Computed values

* Ca3Ag2Al9 in C2/m, Sn substituting for Al (8-fold site), 1 in 18: r2SCAN+SOC DOS near E_F (about ±0.4 eV) 0.278 states/eV per atom
* ordered Ge0.125Si0.875 in R-3m, +0.8% biaxial strain in the (0001) plane ({111} of the parent cubic lattice): HSE06 DOS near E_F (about ±0.4 eV) 0.391 states/eV per atom
* Y2Pd4ZnSi3 in P-4m2, point defect Au_Zn, 1 out of 4: LDA DOS near E_F (about ±0.4 eV) 0.567 states/eV per atom
* Ca2Pt3Sn in R-3m, point defect Au_Pt, 1 out of 12: PBEsol DOS near E_F (about ±0.4 eV) 0.448 states/eV per atom
* Fe6Ni8AlGa in Cmmm: PBEsol DOS near E_F (about ±0.4 eV) 0.833 states/eV per atom, spin polarisation near the Fermi level -43.94 %, shear modulus (VRH average) 90.90 GPa, Hill-averaged Young's modulus 236.8 GPa, highest Γ-point phonon frequency of the simulation cell 381.0 cm-1, largest on-site spin moment 2.549 Bohr magnetons
* HgInCl in I4/mmm: r2SCAN+rVV10 DOS near E_F (about ±0.4 eV) 0.073 states/eV per atom
* ScZrN2 in P4/mmm, point defect Mo_Sc, 1 out of 8: r2SCAN DOS near E_F (about ±0.4 eV) 0.261 states/eV per atom
* W2MoSi5C8 in R3m: SOGGA DOS near E_F (about ±0.4 eV) 0.335 states/eV per atom
* LaAg2O4 in I41/a, point defect O_i^{0}, simulation box of 28 atoms: HSEsol DOS near E_F (about ±0.4 eV) 0.248 states/eV per atom
* CoPt3Cu2 in Pmm2, point defect Co_Pt^{0} (next to 4 Co, 1 Cu and 7 Pt), simulation box of 36 atoms: r2SCAN DOS near E_F (about ±0.4 eV) 0.768 states/eV per atom, spin polarisation near the Fermi level -29.80 %, total spin magnetic moment of the cell 17.41 Bohr magnetons, largest on-site spin moment 2.196 Bohr magnetons
* NbV4Pt5 in P4/mmm, point defect Au_Pt (site 3 of 3), 20% Au substitution: r2SCAN DOS near E_F (about ±0.4 eV) 0.825 states/eV per atom
* ordered Hf0.5Ti1.5Ga in Pmc21: HISS DOS near E_F (about ±0.4 eV) 0.557 states/eV per atom